Simulation summary

Crystal	Symmetry	System	Method	Remark	Result
monoclinic ordered Ga0.625Al0.375N	Cm	+2.4% biaxial strain in the (001) plane	DFT-PBE	-	harmonic average of the effective mass of holes over crystal directions 0.497 m0; strain energy 15.93 meV atom⁻¹; mean biaxial stress (tension positive) 9.126 GPa
monoclinic ordered W0.5Mo0.5Se2	C2/m	-3% uniaxial strain along [010]	optB88-vdW	-	harmonic average of the effective mass of holes over crystal directions 0.940 m0
tetragonal Zn2Na2CSe	P4mm	+2.4% uniaxial strain along [001], other dimensions held	RPBE+D3	-	harmonic average of the effective mass of holes over crystal directions 0.815 m0
SiO2	Cc	at 6 GPa	RPBE	doubtful	harmonic average of the effective mass of holes over crystal directions 2.965 m0
Sc3Y2N5	R-3m	-	SCAN	-	harmonic average of the effective mass of holes over crystal directions 0.362 m0
monoclinic Zn2CdMgO4	Pm	-	mBJ	doubtful	harmonic average of the effective mass of holes over crystal directions 1.401 m0
ScInAlN3	P3m1	-	MS2	-	harmonic average of the effective mass of holes over crystal directions 0.700 m0
ordered SnS0.5Se0.5	-	two-dimensional structure	PW91	-	harmonic average of the effective mass of holes over crystal directions 0.338 m0
tetragonal Li6S2ClI	P4/mmm	-	PBE+D3(BJ)	-	harmonic average of the effective mass of holes over crystal directions 0.866 m0
Y2In3AlN6	Cm	on the lattice of Y2Sc3AlN6	AM05	doubtful	harmonic average of the effective mass of holes over crystal directions 0.295 m0
orthorhombic Zn2Hg2PbS5	Imm2	on the lattice of CdHg2Zn2S5	DFT-PBEsol	-	harmonic average of the effective mass of holes over crystal directions 5.162 m0
trigonal ordered AlP0.5As0.5	P3m1	-	DFT-PBEsol	-	harmonic average of the effective mass of holes over crystal directions 0.330 m0
AlScO3	P3m1	-	DFT-PBE	doubtful	harmonic average of the effective mass of holes over crystal directions 3.193 m0
rhombohedral Sn4GeSeTe4	R3m	-	PW91	doubtful	harmonic average of the effective mass of holes over crystal directions 0.106 m0
rhombohedral GaAlYLaO6	R3	-3% biaxial strain in the (0001) plane	DFT-r2SCAN	-	harmonic average of the effective mass of holes over crystal directions 1.595 m0
Janus SnSSe	-	+1.5% biaxial strain in the (0001) plane, other dimensions held	LDA (VWN)	-	harmonic average of the effective mass of holes over crystal directions 0.528 m0